CeNi2P2 (space group I4/mmm), +1.6% biaxial strain in the (100) plane, other dimensions held by r2SCAN-L (remark: doubtful: the average over energy may be far from the value at the Fermi level itself, and can even change the other way) -> near-Fermi-level density of states (DOS, window half-width ≈ 0.2 eV) 1.295 states/eV per atom